First-principles data

We ran PBEsol ΔSCF on r²SCAN+rVV10 geometries on a Ga atom (in C4H10Ga; bonded to 2 C, and to 2 O of the surface) of reacted GaEt3 (split into C4H10Ga (on O) and C2H5 (on Ga)) on bare amorphous InGaZnO4 (coverage 0.86 per nm²) (remark: its lab check passed, but had no case like this; one small patch, and a learned potential made the glass; its calibration, in a metal, may not carry over; other products may be lower) and found that its Ga 2p3/2 binding energy (referenced to the vacuum level of the adsorbate-free surface, calibrated to one measured line) is 1122.03 eV.